Computed values

ordered PdAl0.75In1.25 [#215] by TPSS (remark: doubtful: it includes the strain energy of another functional's geometry) → formation energy -0.4 eV atom⁻¹
Hf4AuGa [#97] by HSE06 hybrid DFT → formation energy -0.3 eV atom⁻¹
HP3-SiS2 by r2SCAN meta-GGA → formation energy -0.8 eV atom⁻¹; vs expt.: SiS2 (Ibam): formation enthalpy -250.6 kJ/mol (298 K)
TiMo3 [P4/mmm] by DFT (PBEsol) → formation energy -0.1 eV atom⁻¹
Cd3Zn2Te5 [R3m] by r2SCAN meta-GGA → formation energy -0.5 eV atom⁻¹
Zn3CdIn2P2N8 [#1] by DFT (PBEsol) → formation energy -0.3 eV atom⁻¹
ZnSnBr6 [#148] by r2SCAN meta-GGA → formation energy -0.9 eV atom⁻¹
V2Co3Ni [#65] by r2SCAN meta-GGA → formation energy 0.0 eV atom⁻¹
In2ScAl2N5 [#160] by r2SCAN meta-GGA → formation energy -0.9 eV atom⁻¹
AlVCl6 [#148] by SCAN (remark: doubtful: it includes the strain energy of another functional's geometry) → formation energy -1.6 eV atom⁻¹
BaCu2As2 [#129] by HSE06 hybrid DFT → formation energy -0.6 eV atom⁻¹
BaPd4O8 [#166] by r2SCAN-L (remark: doubtful: it includes the strain energy of another functional's geometry) → formation energy -0.9 eV atom⁻¹